First-principles data

ZrRuSe (F-43m) was studied in PET-OMat-S (machine-learned potential), where its bulk modulus K equals 146 GPa.
Ba3Zn2P4 (C2/m) was studied in HSE, where its bulk modulus K equals 49 GPa.